Computed values

formula; symmetry; case; theory; remark; result; expt.
chalcopyrite CdSnP2; I-42d, tetragonal; -; GGA-PBE; doubtful: the gap is so narrow that the bands may be inverted; me* 0.03 m_0; electron mass = 0.036 m_e (chalcopyrite, 300 K)
RuIr; P-6m2, hexagonal; (11-20) facet, film 8.1 angstroms in thickness; GGA-PBEsol; -; "average nearest-neighbour interatomic distance 2.569 Å; film thickness measured between the outermost atomic centers 6.527 Å; minimum nearest-neighbour distance 2.568 Å"; -
FeCo3; C2/c; (001) surface, 4.0 Å film; GGA-PBEsol; -; "average nearest-neighbour interatomic distance 2.376 Å; film thickness measured between the outermost atomic centers 2.075 Å; minimum nearest-neighbour distance 2.359 Å"; -
high quartz (SiO2); -; -; WC; doubtful: it includes the strain energy of another functional's geometry; formation energy -2.82 eV/atom; SiO2 (phase not stated): formation enthalpy = -910.9 kJ/mol (298.15 K, solid)
3R-GaSe; -; neutral Ga-site vacancy (site 1 of 2), in-plane strain: +2% biaxial, plane: (0001), cell size: 64 atoms, μ_Se at the Se-rich limit; LDA; doubtful: it includes the strain energy of another functional's geometry; energy of formation 1.27 eV; -
PdNb2Se5S; -; 2D sheet; GGA-PBEsol; -; formation energy -0.72 eV/atom; -
Cs2PbSnI3Cl3; Pmmm; -; GGA-PBE; -; hole effective mass (harmonic mean over directions) 0.128 m_0; -
LaSi2NbO8; I-4m2; (100) surface, 10.4 Å film; GGA-PBE; -; ionization potential (IP) 6.90 eV; -